First-principles data

Hf7TiN4 (Imm2) / r²SCAN+SOC (remark: doubtful: the cell and its end members may not have kept one structure) / energy relative to the composition-weighted average of Ti2N and Hf2N in their P42/mnm forms: 17.27 meV atom⁻¹